## orthorhombic SiS [No. 36]
r2SCAN+rVV10 results
magnetic moment: 0.0 μB per atom

## orthorhombic BN [No. 38]
r²SCAN results
magnetic moment: 0.0 μB per atom